Computed values

Q: What does DFT-r2SCAN give for Ta3NbN4 [Pm]?
A: The density of states within about 0.4 eV of the Fermi level is 0.268 states/eV per atom.

Q: What does r2SCAN+rVV10 give for Mo₂Si₃C₅ [Imm2]?
A: The density of states within about 0.4 eV of the Fermi level is 0.309 states/eV per atom.

Q: What does optB88-vdW give for a neutral Zr vacancy defect (v_{Zr}) in ZrN (zirconium(III) nitride) [P6₃/mmc] (36-atom cell)?
A: The density of states within about 0.4 eV of the Fermi level is 0.287 states/eV per atom.

Q: What does GFN1-xTB (tight binding) give for a P-for-C substitution (P_{C}) (site 2 of 2) in Ge₅C₃ [Pmm2] (8.33% P)?
A: The density of states within about 0.4 eV of the Fermi level is 0.095 states/eV per atom.

Q: What does DFT-r2SCAN give for a Hf-for-Ti substitution (Hf_{Ti}) in ZrTiH₂ [Pmmm] (1 in 8)?
A: The density of states within about 0.4 eV of the Fermi level is 0.533 states/eV per atom.

Q: What does DFT-r2SCAN give for neutral interstitial H (Hᵢ) in Y₅Pb₃ [P6₃/mcm] (32-atom cell)?
A: The density of states within about 0.4 eV of the Fermi level is 0.576 states/eV per atom.

Q: What does SCAN give for an O-for-N substitution (O_{N}) (site 4 of 4) in Ta₃W₃N₄ [P4mm] (25% O)?
A: The density of states within about 0.4 eV of the Fermi level is 0.298 states/eV per atom.

Q: What does DFT-PBEsol give for Ta [Im-3m]?
A: The density of states within about 0.4 eV of the Fermi level is 1.301 states/eV per atom.

Task: estimate the DFT (LDA) result for La7RuPdTe2 [Cm].
Answer: density of states within about 0.4 eV of the Fermi level 1.034 states/eV per atom

Task: estimate the RPBE result for neutral interstitial C (Cᵢ) in AgAl₃ [P4/mmm] (under -1% of biaxial strain in the (001) plane, 32-atom cell).
Answer: density of states within about 0.4 eV of the Fermi level 0.305 states/eV per atom

Task: estimate the DFT-r2SCAN result for a neutral N vacancy defect (v_{N}) in Nb₂CN [Pmmn] (32-atom cell).
Answer: density of states within about 0.4 eV of the Fermi level 0.382 states/eV per atom

Q: What does DFT-r2SCAN give for Sb substituting for Si (next to 4 Si) in Si3C [P-4m2] (8.33% Sb)?
A: The density of states within about 0.4 eV of the Fermi level is 0.122 states/eV per atom.

Task: estimate the r2SCAN+D3(BJ)-ATM+SOC result for Hf2ZrTi2N5 [C2/m].
Answer: density of states within about 0.4 eV of the Fermi level 0.383 states/eV per atom

Q: What does DFT-PBEsol give for Co₆PdPtSi₈ [R3]?
A: The density of states within about 0.4 eV of the Fermi level is 0.365 states/eV per atom.

Task: estimate the DFT-r2SCAN result for a Mg-for-Zn substitution (Mg_{Zn}) (next to 9 Al and 3 Zn) in Zn₃Al₅ [P2/m] (8.33% Mg).
Answer: density of states within about 0.4 eV of the Fermi level 0.305 states/eV per atom

Task: estimate the DFT-PBE result for a neutral Pt vacancy defect (v_{Pt}) in PtNiTe₂ [R3m] (under +1.5% of biaxial strain in the (0001) plane, 28-atom cell).
Answer: density of states within about 0.4 eV of the Fermi level 0.534 states/eV per atom

Task: estimate the DFT-PBEsol result for a Sn-for-Ta substitution (Sn_{Ta}) in TiTaSi₄ [C2] (1 in 5).
Answer: density of states within about 0.4 eV of the Fermi level 0.394 states/eV per atom

Q: What does WC give for Pt (platinum) [Fm-3m]?
A: The density of states within about 0.4 eV of the Fermi level is 1.540 states/eV per atom.

Q: What does DFT (LDA) give for Ti₃CrFe₄S₈ [P-3m1]?
A: The density of states within about 0.4 eV of the Fermi level is 0.933 states/eV per atom, the spin polarisation near the Fermi level is -42.34 % and the largest spin moment on one atom is 2.505 μB.

Task: estimate the vdW-DF-cx result for a Se-for-S substitution (Se_{S}) in NiS (nickel sulphide) [P-3m1] (1 in 18).
Answer: density of states within about 0.4 eV of the Fermi level 0.756 states/eV per atom

Q: What does optB86b-vdW give for Sb substituting for Se (site 2 of 4) in Pt5S2Se8 [P-3m1] (12.5% Sb)?
A: The density of states within about 0.4 eV of the Fermi level is 0.289 states/eV per atom.

Task: estimate the DFT-PBEsol result for a neutral Ge vacancy defect (v_{Ge}) (site 5 of 11) in PbGe₁₁ [P3m1] (48-atom cell).
Answer: density of states within about 0.4 eV of the Fermi level 0.175 states/eV per atom

Task: estimate the DFT-r2SCAN result for Ni3Al2 [P4/mmm].
Answer: density of states within about 0.4 eV of the Fermi level 0.604 states/eV per atom, spin polarisation near the Fermi level -18.79 % and largest spin moment on one atom 0.471 μB

Task: estimate the DFT-PBEsol result for a neutral W vacancy defect (v_{W}) in MgW [Cmmm] (under -1.5% of biaxial strain in the (001) plane, 36-atom cell).
Answer: density of states within about 0.4 eV of the Fermi level 0.613 states/eV per atom